Calculations on IrPtNiAl3 (space group P4mm) with DFT-PBEsol yield a bulk elastic modulus of 206 GPa.
Calculations on AsB<sub>2</sub>Sb (space group P-4m2) with rSCAN yield a ΔH<sub>f</sub> of 0.18 eV per atom.
Calculations on bct elemental tin (space group I4/mmm) with RPBE yield a bulk elastic modulus of 35 GPa. Measurements on Sn (I4/mmm) find a bulk modulus of 56.65 GPa (body-centered tetragonal, high-pressure phase, extrapolated to zero pressure, diamond anvil XRD).
With PET-OMAD-S (machine-learned potential), we obtain for ordered Cd<sub>0.75</sub>Zn<sub>0.25</sub>S (space group P-4m2) an average volume per atom of 23.3 Å3/atom.
Calculations on WRu2Pt (space group Fm-3m) with r2SCAN+SOC yield an average volume per atom of 14.7 Å3/atom.
Calculations on C<sub>2</sub>HfNZr<sub>2</sub> (space group P3m1) with DFT-PBEsol yield an average DOS within approximately ±0.2 eV of the Fermi level of 0.173 states/eV per atom, a polycrystalline shear modulus in the Voigt-Reuss-Hill approximation of 187.9 GPa, a Hill-averaged Young's modulus of 450.6 GPa, a second-order elastic constant C<sub>11</sub> of 497.2 GPa, a second-order elastic constant C<sub>12</sub> of 123.6 GPa and a second-order elastic constant C<sub>13</sub> of 131.5 GPa.
With DFT-PBEsol, we obtain for zinc-blende BeS (space group F-43m) an average volume per atom of 14.1 Å3/atom.
Calculations on potassium calcium trifluoride (space group Pm-3m) with DFT-PBEsol yield a theoretical energy band gap of 6.23 eV. In experiments on KCaF3 (Pnma), the band gap is 10.86 eV.